DFT results

tetragonal ZrO₂ in P4₂/nmc (+3.38% shear strain between [110] and [001]) was studied in PBE, where its m_e* equals 0.82 m₀. wurtzite AlSb in P63mc was studied in MACE-MPA-0+D3(BJ) (machine-learned potential), where its softest optical mode frequency at q = 0 (negative if unstable) equals 51.82 cm^-1. Within r2SCAN, Mg2HfTiO6 in P4/mmm (remark: doubtful: it includes the strain energy of another functional's geometry) is found to have a ΔE_f of -2.82 eV atom⁻¹. Within PET-OMat-S (machine-learned potential), orthorhombic YSc₂AlN₄ in Pmmm is found to have a ΔE relative to the Pmm2 configuration of -52.72 meV per atom.